According to DFT (r2SCAN), orthorhombic SrAsF10B [Pnma] has a r2SCAN band gap without spin-orbit coupling of 6.42 eV.
According to DFT (r2SCAN), hexagonal SnInSr [P-6m2] has a DOS(EF) (with SOC) of 0.39 per eV per atom.
At the DFT (r2SCAN) level, rhombohedral Be2Ag2NaF7 [R32] shows a minimum Be–F interatomic distance of 1.53 Å, a minimum Na–F interatomic distance of 2.29 Å and a minimum Ag–F interatomic distance of 2.47 Å.
At the r2SCAN+rVV10 level, C38H28N2O8 [P-1] shows an energy above the convex hull of 195 meV/atom, a crystal binding energy relative to isolated atoms of 5.35 eV atom⁻¹ and a density ρ of 1.44 g/cm3.
At the hybrid DFT (HSE06) level, AgIO4 [I41/a] shows a calculated Eg^dir of 1.96 eV, a calculated Eg (with SOC) of 1.62 eV and a calculated lowest direct bandgap including spin-orbit interaction of 1.81 eV. Measurements on AgIO4 (I41/a) find a band gap of 1.69 eV (direct).
At the DFT (r2SCAN) level, Rh8AuB5 [C2/m] shows a DOS(EF) (with SOC) of 0.45 per eV per atom.
According to DFT (r2SCAN), tetragonal PtFe2MnN [P4/mmm] has a CIELAB lightness L* of 75, an a* coordinate in CIELAB color space of -4, a CIELAB yellow-blue coordinate b* of 2 and a chroma in the CIE L*a*b* colour space of 4.
At the hybrid DFT (HSE06) level, monoclinic HgCu2SiSe3S [Cm] shows a calculated E_gap of 1.1 eV.
At the DFT (r2SCAN) level, orthorhombic IrRhZr2Ge2 [Pmc21] shows an absorption cross section per unit volume of a small sphere in water from 400 to 700 nm of 12 μm²/μm³ and an absorption cross section per unit volume of a small sphere in water from 700 to 1350 nm of 3.7 μm²/μm³.
At the r2SCAN shifted to the HSE06 gap level, orthorhombic Ag2NO3Br [Pnma] shows a refractive index n (λ → ∞) of 1.98, a high-frequency dielectric constant of 3.92, a real refractive index (589 nm) of 2.05, a double refraction at long wavelengths of 0.130, a Δn at 589 nm of 0.159 and an Abbe coefficient of 19.
According to DFT (r2SCAN), orthorhombic Mo4W3Ta [Pmmm] has a Drude plasma frequency of 7.06 eV, a root-mean-square Fermi velocity of 8.49 ×10⁵ m/s, a bulk resistivity × electron mean free path of 8.72 ×10⁻¹⁶ Ω m², a minimum unscreened plasma frequency of 7.00 eV, a plasma frequency along the direction where it is highest of 7.11 eV and a product of bulk resistivity and mean free path (ρ0λ) along the optimal axis of 8.56 ×10⁻¹⁶ Ω m².
According to DFT (r2SCAN), monoclinic Bi6MgO16S2 [C2] has a Vzz at the Mg nucleus of -4.40 ×10²¹ V/m², a η of the EFG at Mg of 0.10, a Mg quadrupolar coupling constant CQ (absolute value) of 21.2 MHz, a position of the highest-frequency peak in the magnesium NQR spectrum of 6.33 MHz, a Vzz at the S nucleus of -2.34 ×10²¹ V/m² and a η of the EFG at S of 0.51.
According to DFT (r2SCAN), orthorhombic Co6MnHf2 [Fmmm] has a ΔEf of -0.2 eV atom⁻¹.
According to DFT (r2SCAN), monoclinic TiAmO3Cl [C2/m] has an energy above the convex hull of 0.0 meV/atom, a crystal binding energy relative to isolated atoms of 5.96 eV atom⁻¹, a density ρ of 6.61 g/cm3 and a SOC-corrected formation energy of -3.184 eV atom⁻¹.
According to DFT (r2SCAN), hexagonal Al5Y [P6322] has a Vzz at the Y nucleus of 0.94 ×10²¹ V/m² and a η of the EFG at Y of 0.00.
At the DFT (r2SCAN) level, tetragonal Sn2Cu6Ba [P4/mmm] shows an unscreened plasma energy of the conduction electrons of 4.92 eV, a lowest of the three principal unscreened plasma energies of 4.77 eV, an energy of the lowest-lying plasmon of 12.14 eV, a −ε1/ε2 at 633 nm of 0.62, a solar absorptance of an opaque sample of 35 % and a luminous transmittance T_lum for a 10 nm thin film of 30 %.
At the DFT (r2SCAN) level, tetragonal Rh4NbTi5 [P4/mmm] shows a volume per atom of 15 Å^3/atom.
According to DFT (r2SCAN), orthorhombic Ga3TiZr4 [Pmm2] has a CIELAB lightness L* of 77, an a* coordinate in CIELAB color space of 2, a CIELAB yellow-blue coordinate b* of 3 and a chroma in the CIE L*a*b* colour space of 3.
At the r2SCAN shifted to the HSE06 gap level, NaGaO2 [R-3m] shows a threshold energy for direct absorption of 1 per micrometer of 5.34 eV, a calculated onset energy in excess of the band gap Eg of 0.30 eV, a threshold energy for direct absorption of 10 per micrometer of 5.78 eV, a coefficient of direct absorption for 589 nm light of 0.00 per μm and a theoretical maximum power conversion efficiency of a 0.5 μm thick solar cell from direct absorption of 0.0 %.
At the r2SCAN+rVV10 shifted to the HSE06 gap level, cubic Rb2GeBr6 [Fm-3m] shows a coefficient of direct absorption for 589 nm light of 0.00 per μm and a theoretical maximum power conversion efficiency of a 0.5 μm thick solar cell from direct absorption of 12.7 %.
At the DFT (r2SCAN) level, monoclinic Ca2P2Se6 [P21/c] shows a rigidity modulus of 17.7 GPa, an elastic modulus (E) of 45.3 GPa, a Poisson's ratio σ of 0.28, a density ρ of 4.04 g/cm3, a bulk modulus of elasticity of 33.8 GPa and a universal anisotropic index of 0.24.
According to DFT (r2SCAN), Ba2CuZn2 [C2/m] has a wavelength of the dip in reflectivity of 400 nm and a reflectance R(λ_dip) of 43 %.
According to r2SCAN+rVV10, triclinic OsKH2Br8 [P-1] has an electron effective mass me* at 19° to [1−10] of 6.3 m_0, an electron effective mass me* at 20° to [110] of 13 m_0 and an electron mass 10° off the c-axis of 30 m_0.
According to r2SCAN+rVV10, rhombohedral U3GaCs3S8 [R-3m] has a hole effective mass in the ab plane of 1.0 m_0 and a hole effective mass along c of 36 m_0.